Computed values

tetragonal Zr-Ru-Ga compound Zr₅Ru₄Ga in P4/mmm, tetragonal / r2SCAN / gallium electric field gradient (Vzz): -1.73 ×10²¹ V/m² / asymmetry parameter of the electric field gradient at Ga: 0.00 / magnitude of the Ga quadrupole coupling constant: 7.14 MHz / highest Ga NQR frequency: 3.57 MHz
tetragonal AgCuZnGeTe₄ in I4̄, tetragonal / r2SCAN+rVV10 / zinc electric field gradient (Vzz): 1.33 ×10²¹ V/m² / asymmetry parameter of the electric field gradient at Zn: 0.00 / magnitude of the Zn quadrupole coupling constant: 3.93 MHz / highest Zn NQR frequency: 1.18 MHz / germanium electric field gradient (Vzz): 0.77 ×10²¹ V/m² / asymmetry parameter of the electric field gradient at Ge: 0.00